Calculated properties

| Formula | Symmetry | Case | Theory | d(Cu–Cu) (most elongated Cu–Cu bond, tensile strain ε = 0%) [Å] | d(Cu–Cu) (most elongated Cu–Cu bond, tensile strain ε = 1%) [Å] | d(Cu–Cu) (most elongated Cu–Cu bond, tensile strain ε = 2.5%) [Å] | d(Cu–Cu) (most elongated Cu–Cu bond, tensile strain ε = 5%) [Å] | d(Cu–Cu) (most elongated Cu–Cu bond, tensile strain ε = 7.5%) [Å] | d(Cu–Cu) (most elongated Cu–Cu bond, tensile strain ε = 10%) [Å] |
|---|---|---|---|---|---|---|---|---|---|
| Cu | Fm-3m | under a constant hydrostatic pressure of 8 GPa, in tension along [111], other stresses relaxed, stress and strain counted from the hydrostatic state | r²SCAN | 2.490 | 2.504 | 2.527 | 2.565 | 2.604 | 2.644 |